According to HSE06 hybrid DFT, substitutional Cr on the Ti site in anatase TiO₂ (total spin moment of 2 μB in the +2 charge state and 1 μB in the +1 charge state) (remark: the same atoms are lower as another defect; the spin is unsure; such energies were too low in their lab check) has a photon energy of vertical emission on electron capture at charge +2, if radiative of 1.59 eV.

At the harmonic transition-state theory on rev-vdW-DF2 level, O–O bond cleavage (O₂* → 2 O*) on Ir(111) at a Cp precoverage of 1.2 per nm² (in-plane cell area 1.61 nm²) (remark: this method missed its lab check on clean surfaces' barriers; any barrier to entering the layer is left out) shows a log10 of the reactive sticking probability at 300 °C, assuming no blocking by the layer of 0.0.